Relaxed structures from a DFT study of S on P's site at the P core of the 90° Shockley partial in InP (F-43m)

They can include metastable forms and reference structures, such as a clean host or a free molecule. Learned potentials proposed many of the starting structures, and made any amorphous part.

The defect in the dipole's cell (In288P287S, charge -1), relaxed in r2SCAN:
576
Lattice="20.4103 -20.5032 0.021 22.9027 20.5032 -0.0398 0 0 16.707" pbc="T T T"
P 21.218 -17.524 0.031
In 23.613 -16.666 0.026
P 16.281 -14.091 0.031
P 23.505 -14.108 0.013
In 18.699 -13.238 0.025
P 11.419 -10.672 0.035
P 18.674 -10.675 0.014
In 13.844 -9.799 0.012
In 21.089 -9.822 0.007
P 21.136 -7.261 0.001
In 30.642 -6.505 0
In 8.95 -6.37 0.028
In 16.335 -6.392 0.001
P 8.852 -3.815 0.028
In 3.959 -2.982 0.025
P 39.603 -0.428 0.029
In 1.106 0.423 0.03
In 8.188 0.403 0.046
P 36.869 2.962 0.033
In 39.286 3.847 0.01
In 17.383 3.908 -0.012
P 31.905 6.32 0.032
P 24.608 6.417 -0.013
P 17.444 6.452 -0.004
In 34.318 7.243 0.014
In 19.834 7.294 -0.013
In 27.033 7.254 -0.006
P 19.838 9.846 -0.001
P 27.058 9.818 -0.004
In 15.033 10.651 0.02
In 22.235 10.7 -0.009
In 29.479 10.672 0.013
P 29.441 13.238 -0.003
P 22.176 13.257 -0.004
In 17.35 14.1 0.024
In 24.582 14.105 -0.01
P 24.449 16.661 -0.016
In 19.585 17.531 0.014
P 37.621 -3.848 0.078
In 33.023 -3.166 0.122
S 32.843 -0.663 0.12
P 3.533 -0.444 0.085
In 37.13 0.391 0.138
In 31.899 3.725 0.084
P 14.981 13.201 0.067
In 14.55 0.596 0.194
In 12.062 0.595 1.466
P 12.754 -3.719 1.935
In 12.671 -6.298 2.039
P 22.974 -0.425 2.046
In 25.433 0.43 1.968
P 11.432 3.039 2.015
P 25.731 2.984 2.046
In 28.196 3.799 2.049
In 6.759 3.892 2.041
In 13.793 3.944 2.043
In 9.069 7.278 2.028
P 17.626 -17.503 2.127
In 20.033 -16.649 2.121
P 19.916 -14.093 2.109
P 27.086 -14.064 2.07
In 15.041 -13.255 2.122
In 22.32 -13.243 2.101
P 15.041 -10.676 2.108
P 22.283 -10.685 2.093
P 29.451 -10.684 2.068
In 31.862 -9.894 2.077
In 10.217 -9.769 2.127
In 17.467 -9.817 2.105
In 24.682 -9.824 2.088
P 31.839 -7.359 2.071
P 17.519 -7.25 2.104
P 24.713 -7.269 2.081
P 10.231 -7.18 2.114
In 19.946 -6.398 2.091
In 27.113 -6.424 2.075
P 27.223 -3.87 2.062
P 5.221 -3.82 2.123
P 20.105 -3.838 2.091
In 22.532 -2.963 2.067
In 29.617 -3.017 2.072
In 15.281 -2.926 2.059
P 30.173 -0.516 2.057
P 15.912 -0.44 2.114
In 4.784 0.427 2.149
In 18.285 0.43 2.097
In 40.844 0.444 2.078
P 4.395 2.974 2.087
P 18.514 2.988 2.074
In 35.597 3.738 2.133
In 20.907 3.861 2.07
P 35.524 6.334 2.097
P 21.008 6.419 2.075
P 28.258 6.374 2.07
P 13.845 6.478 2.074
In 30.697 7.209 2.124
In 16.246 7.277 2.082
In 23.411 7.283 2.074
P 16.241 9.824 2.098
P 23.437 9.842 2.08
P 30.714 9.799 2.098
In 18.629 10.685 2.085
In 25.849 10.696 2.081
P 18.57 13.237 2.091
P 25.809 13.258 2.081
In 20.959 14.101 2.084
In 28.227 14.123 2.087
P 20.822 16.653 2.078
In 23.212 17.513 2.071
P 22.843 20.059 2.072
In 34.193 -6.439 2.174
In 7.644 -2.917 2.154
In 36.446 -2.892 2.161
P 35.802 -0.42 2.186
P 33.119 2.83 2.197
P 34.115 -3.884 2.282
P 7.238 -0.379 2.264
In 32.732 0.284 2.496
P 12.324 -0.419 3.858
In 28.882 0.403 4.006
P 30.637 -4.083 4.135
In 26.096 -2.983 4.144
In 11.645 -2.883 4.094
P 26.479 -0.441 4.118
In 37.25 0.426 4.071
P 14.93 2.974 4.115
In 10.272 3.937 4.115
In 24.519 3.855 4.132
P 10.262 6.479 4.117
In 27.045 7.274 4.15
P 21.23 -17.518 4.208
In 23.63 -16.664 4.201
P 16.296 -14.083 4.204
P 23.51 -14.108 4.189
In 25.904 -13.255 4.176
In 18.711 -13.234 4.197
P 11.421 -10.68 4.209
P 18.683 -10.675 4.188
P 25.854 -10.703 4.172
In 28.251 -9.877 4.161
In 13.834 -9.766 4.186
In 21.095 -9.824 4.182
P 21.14 -7.266 4.175
P 28.244 -7.338 4.162
P 13.86 -7.18 4.161
In 30.656 -6.598 4.169
In 16.31 -6.361 4.187
In 23.545 -6.398 4.167
In 9.029 -6.239 4.204
P 37.679 -3.865 4.185
P 16.432 -3.798 4.19
P 23.688 -3.842 4.158
P 9.065 -3.632 4.211
In 3.934 -2.992 4.201
In 18.9 -2.96 4.17
P 3.54 -0.449 4.194
P 19.369 -0.429 4.224
P 39.692 -0.422 4.17
In 1.133 0.432 4.18
In 14.722 0.402 4.191
In 21.8 0.441 4.155
P 29.378 2.931 4.165
P 22.096 2.993 4.151
P 36.9 2.983 4.207
P 7.881 3.102 4.151
In 17.317 3.838 4.153
In 39.31 3.861 4.176
P 31.901 6.296 4.225
P 17.411 6.398 4.166
P 24.623 6.42 4.153
In 34.315 7.233 4.183
In 12.659 7.291 4.161
In 19.805 7.262 4.162
P 12.643 9.83 4.162
P 19.823 9.819 4.168
P 27.083 9.845 4.162
In 15.041 10.656 4.182
In 22.221 10.684 4.168
In 29.508 10.722 4.173
P 15.004 13.2 4.207
P 22.167 13.241 4.169
P 29.509 13.306 4.167
In 17.377 14.089 4.177
In 24.571 14.094 4.168
P 24.432 16.649 4.162
In 19.631 17.533 4.167
In 31.891 3.69 4.284
In 32.924 -3.128 4.43
In 8.362 0.583 4.392
P 32.332 -0.65 5.088
In 10.848 0.585 5.658
P 30.243 -0.633 5.915
P 27.205 -3.89 6.241
P 20.102 -3.843 6.249
In 29.605 -3.116 6.205
In 22.525 -2.97 6.243
P 36.226 -0.471 6.212
P 22.95 -0.432 6.244
In 40.887 0.449 6.242
In 25.356 0.464 6.21
P 11.438 3.035 6.178
P 18.491 2.983 6.245
P 25.7 3.008 6.233
In 20.897 3.847 6.235
In 13.828 3.857 6.219
In 28.144 3.856 6.212
P 13.841 6.414 6.23
P 21.003 6.409 6.248
P 28.24 6.416 6.249
In 9.07 7.273 6.219
In 23.409 7.269 6.24
In 28.215 14.1 6.249
P 17.622 -17.505 6.31
In 20.033 -16.653 6.3
P 19.914 -14.095 6.289
P 27.086 -14.069 6.278
In 15.077 -13.217 6.289
In 22.32 -13.246 6.28
P 22.282 -10.686 6.272
P 29.452 -10.683 6.253
P 15.054 -10.65 6.271
In 31.856 -9.877 6.276
In 10.217 -9.767 6.292
In 17.48 -9.809 6.274
In 24.681 -9.825 6.258
P 24.71 -7.271 6.256
P 31.85 -7.34 6.279
P 10.229 -7.179 6.29
P 17.528 -7.25 6.262
In 34.241 -6.518 6.338
In 19.951 -6.399 6.261
In 27.114 -6.443 6.251
In 12.669 -6.297 6.273
P 5.199 -3.849 6.28
P 12.741 -3.713 6.276
In 36.531 -3.02 6.285
In 7.61 -2.924 6.277
In 15.248 -2.909 6.3
P 6.994 -0.436 6.326
In 4.625 0.421 6.318
In 18.127 0.437 6.298
P 4.385 2.98 6.276
In 35.668 3.845 6.301
In 6.759 3.883 6.267
P 35.564 6.409 6.277
In 30.681 7.243 6.279
In 16.231 7.261 6.252
P 16.236 9.812 6.265
P 23.432 9.83 6.253
P 30.707 9.824 6.266
In 18.629 10.667 6.256
In 25.846 10.68 6.251
P 18.579 13.219 6.255
P 25.799 13.241 6.253
In 20.965 14.097 6.26
P 20.834 16.652 6.254
In 23.223 17.52 6.256
P 22.9 20.074 6.253
P 34.211 -3.978 6.423
P 15.666 -0.373 6.414
P 33.25 2.917 6.407
In 33.914 0.441 6.785
P 10.575 -0.436 8.037
In 29.113 0.44 8.111
P 26.627 -0.428 8.223
P 25.874 -10.653 8.348
In 28.279 -9.822 8.338
P 28.304 -7.269 8.34
P 13.892 -7.226 8.337
In 23.544 -6.396 8.344
P 30.79 -3.875 8.328
P 16.482 -3.838 8.346
P 23.69 -3.835 8.332
In 18.927 -2.979 8.344
In 26.098 -2.956 8.312
In 11.268 -2.904 8.269
P 19.367 -0.446 8.337
In 21.77 0.449 8.315
In 37.38 0.401 8.274
P 7.936 2.977 8.333
P 22.077 2.998 8.331
P 29.398 2.979 8.279
P 15.01 3.107 8.331
In 10.297 3.888 8.278
In 17.384 3.908 8.338
In 24.497 3.868 8.321
P 10.258 6.435 8.299
P 24.603 6.424 8.338
P 17.444 6.453 8.341
In 12.659 7.243 8.318
In 19.835 7.293 8.34
In 27.027 7.265 8.342
P 12.651 9.783 8.325
P 19.836 9.844 8.349
P 27.053 9.827 8.348
In 22.236 10.695 8.345
P 29.438 13.242 8.348
In 24.585 14.101 8.347
P 24.454 16.656 8.345
P 21.229 -17.52 8.392
In 23.623 -16.658 8.383
P 16.285 -14.085 8.384
P 23.517 -14.098 8.369
In 18.705 -13.234 8.377
In 25.9 -13.203 8.351
P 11.417 -10.664 8.388
P 18.676 -10.672 8.368
In 13.842 -9.797 8.365
In 21.091 -9.82 8.359
P 21.135 -7.259 8.354
In 8.948 -6.367 8.381
In 16.332 -6.392 8.355
In 30.706 -6.438 8.354
P 37.696 -3.922 8.368
P 8.849 -3.812 8.382
In 3.964 -2.986 8.383
P 39.772 -0.448 8.351
In 1.139 0.43 8.409
In 8.184 0.401 8.402
P 36.893 2.94 8.384
In 31.881 3.78 8.417
In 39.302 3.858 8.363
P 31.889 6.36 8.377
In 34.312 7.254 8.36
In 15.044 10.623 8.364
In 29.476 10.677 8.357
P 15.01 13.168 8.408
P 22.178 13.251 8.351
In 17.392 14.036 8.352
In 19.643 17.498 8.353
P 3.554 -0.446 8.451
In 14.552 0.594 8.548
In 33.197 -3.094 8.576
P 33.951 -0.631 9.22
In 12.063 0.592 9.819
P 35.982 -0.621 10.175
P 12.754 -3.717 10.289
P 29.989 -0.498 10.272
In 25.389 0.448 10.318
P 27.084 -14.066 10.424
P 22.284 -10.684 10.445
P 29.446 -10.689 10.422
In 31.858 -9.913 10.426
In 24.684 -9.822 10.439
P 31.841 -7.379 10.423
P 24.715 -7.267 10.43
In 19.94 -6.401 10.443
In 27.115 -6.424 10.42
In 12.672 -6.295 10.393
P 27.215 -3.866 10.399
P 20.094 -3.84 10.442
In 22.518 -2.963 10.416
In 29.612 -3.043 10.397
In 15.282 -2.924 10.414
P 22.947 -0.423 10.395
P 4.396 2.973 10.447
P 11.432 3.035 10.368
P 18.514 2.991 10.428
P 25.714 2.995 10.397
In 35.545 3.716 10.449
In 28.172 3.819 10.399
In 6.759 3.89 10.396
In 13.794 3.939 10.397
In 20.908 3.863 10.429
P 35.509 6.317 10.439
P 21.006 6.422 10.434
P 28.248 6.389 10.423
P 13.846 6.472 10.426
In 9.067 7.273 10.38
In 16.25 7.264 10.435
In 23.411 7.282 10.434
P 23.434 9.842 10.44
P 30.707 9.821 10.449
In 18.634 10.672 10.445
In 25.848 10.694 10.441
P 25.807 13.256 10.443
In 20.966 14.088 10.445
In 28.226 14.119 10.444
P 20.833 16.643 10.447
In 23.221 17.509 10.434
P 22.852 20.057 10.442
P 17.631 -17.504 10.484
In 20.04 -16.648 10.479
P 19.915 -14.093 10.464
In 15.03 -13.266 10.471
In 22.321 -13.242 10.455
P 15.035 -10.685 10.46
In 10.216 -9.761 10.48
In 17.462 -9.823 10.457
P 17.514 -7.255 10.456
P 10.23 -7.174 10.467
In 34.225 -6.565 10.541
P 5.219 -3.823 10.485
In 36.518 -3.132 10.47
In 7.643 -2.919 10.512
P 15.915 -0.438 10.47
In 4.785 0.426 10.52
In 18.288 0.432 10.456
In 40.861 0.45 10.46
In 30.681 7.239 10.47
P 16.246 9.808 10.452
P 18.577 13.224 10.457
P 7.239 -0.38 10.624
P 33.027 2.885 10.557
P 34.176 -4.033 10.687
In 32.294 0.418 10.848
P 12.327 -0.419 12.213
In 28.822 0.416 12.345
In 11.646 -2.883 12.449
In 37.095 0.424 12.45
P 23.505 -14.112 12.544
In 25.899 -13.259 12.53
In 18.696 -13.249 12.549
P 18.674 -10.687 12.54
P 25.847 -10.707 12.525
In 28.244 -9.884 12.514
In 13.834 -9.765 12.539
In 21.087 -9.832 12.533
P 21.133 -7.273 12.525
P 28.234 -7.344 12.51
P 13.86 -7.18 12.514
In 30.648 -6.616 12.513
In 16.311 -6.362 12.541
In 23.536 -6.403 12.514
P 30.619 -4.097 12.464
P 16.434 -3.798 12.545
P 23.674 -3.847 12.502
In 18.902 -2.959 12.528
In 26.078 -2.987 12.484
P 26.435 -0.441 12.458
P 39.566 -0.437 12.469
In 14.724 0.402 12.547
In 21.809 0.439 12.525
P 29.36 2.937 12.507
P 14.931 2.975 12.471
P 22.098 2.992 12.51
P 36.849 2.971 12.528
P 7.881 3.099 12.505
In 17.319 3.837 12.51
In 39.287 3.838 12.519
In 10.272 3.931 12.468
In 24.52 3.851 12.5
P 17.411 6.397 12.526
P 24.624 6.416 12.513
P 10.26 6.472 12.469
In 34.313 7.237 12.53
In 12.657 7.281 12.514
In 19.804 7.264 12.524
In 27.048 7.268 12.518
P 12.641 9.817 12.513
P 19.819 9.823 12.537
P 27.084 9.84 12.522
In 15.049 10.609 12.549
In 22.219 10.684 12.53
In 29.506 10.723 12.535
P 22.162 13.242 12.539
P 29.51 13.306 12.525
In 24.567 14.094 12.53
P 24.425 16.65 12.532
In 19.624 17.524 12.524
P 21.228 -17.522 12.568
In 23.628 -16.666 12.558
P 16.276 -14.104 12.554
P 11.422 -10.677 12.559
In 9.03 -6.239 12.56
P 37.681 -3.889 12.589
P 9.067 -3.633 12.567
In 3.929 -2.994 12.564
P 3.524 -0.451 12.56
P 19.375 -0.428 12.583
In 1.111 0.427 12.564
In 31.849 3.778 12.638
P 31.881 6.356 12.581
P 15.021 13.144 12.592
In 17.381 14.059 12.551
In 32.913 -3.158 12.726
In 8.366 0.581 12.749
P 32.204 -0.674 13.229
In 10.852 0.585 14.013
P 30.191 -0.653 14.217
In 29.567 -3.143 14.533
P 11.439 3.035 14.533
P 19.898 -14.107 14.641
P 27.082 -14.074 14.631
In 22.306 -13.256 14.632
In 15.075 -13.221 14.645
P 15.053 -10.653 14.623
P 22.27 -10.697 14.624
P 29.444 -10.694 14.604
In 31.849 -9.89 14.625
In 10.22 -9.771 14.648
In 17.479 -9.812 14.627
In 24.669 -9.835 14.609
P 31.827 -7.355 14.629
P 17.529 -7.252 14.615
P 24.693 -7.282 14.605
P 10.232 -7.182 14.644
In 27.094 -6.454 14.597
In 19.953 -6.401 14.614
In 12.671 -6.299 14.627
P 5.201 -3.851 14.636
P 27.168 -3.902 14.58
P 20.108 -3.845 14.604
P 12.743 -3.714 14.631
In 22.534 -2.973 14.602
In 7.611 -2.925 14.632
P 36.14 -0.47 14.619
P 22.976 -0.437 14.609
In 25.396 0.447 14.604
In 40.739 0.426 14.61
P 4.385 2.977 14.63
P 18.492 2.983 14.603
P 25.708 2.995 14.598
In 20.899 3.845 14.595
In 28.157 3.826 14.592
In 6.759 3.88 14.62
In 13.828 3.858 14.574
P 13.84 6.415 14.586
P 21.004 6.407 14.605
P 28.247 6.393 14.613
P 35.561 6.408 14.623
In 9.067 7.265 14.57
In 16.232 7.256 14.617
In 23.41 7.266 14.6
P 16.237 9.806 14.644
P 23.434 9.827 14.611
P 30.707 9.825 14.63
In 18.622 10.681 14.626
In 25.848 10.677 14.61
P 18.563 13.237 14.65
P 25.801 13.238 14.61
In 20.951 14.11 14.624
In 28.216 14.098 14.607
P 20.804 16.67 14.63
In 23.197 17.528 14.617
P 22.797 20.075 14.602
P 17.594 -17.515 14.656
In 20.013 -16.667 14.65
In 34.217 -6.537 14.684
P 34.165 -3.997 14.74
In 36.478 -3.022 14.665
In 15.251 -2.909 14.656
P 6.994 -0.437 14.681
In 4.625 0.419 14.672
In 18.132 0.436 14.657
P 33.223 2.947 14.711
In 35.643 3.846 14.655
In 30.678 7.246 14.663
P 15.669 -0.373 14.77
In 33.792 0.451 14.832
P 10.577 -0.438 16.39
In 11.27 -2.905 16.622
P 26.711 -0.444 16.602
In 29.272 0.36 16.565
P 29.427 2.929 16.648
In 10.298 3.891 16.632
In 25.888 -13.219 16.704
P 25.853 -10.674 16.701
In 28.256 -9.856 16.691
P 28.249 -7.312 16.691
P 13.894 -7.228 16.69
In 23.546 -6.397 16.7
P 30.649 -3.97 16.673
P 16.488 -3.839 16.7
P 23.702 -3.837 16.691
In 18.934 -2.981 16.7
In 26.114 -2.957 16.679
P 19.378 -0.448 16.693
In 21.786 0.442 16.675
P 7.938 2.978 16.686
P 22.084 2.992 16.686
P 15.009 3.108 16.686
In 24.506 3.859 16.683
P 10.258 6.438 16.653
In 12.659 7.251 16.672
P 12.647 9.792 16.68
